Simulation summary

Task: estimate the rev-vdW-DF2 result for Ir(cyclo[C(CHCH3)CHCHCHCH])(CO)2 on Ir(111).
Answer: minimum Ir-Ir bond length between adsorbate and surface 2.51 Å, d(C_ads–Ir_surf), shortest 1.96 Å, longest C-C bond length in the adsorbate 1.52 Å, maximum Ir–C bond distance in the adsorbate 2.08 Å and maximum C–O bond distance in the adsorbate 1.18 Å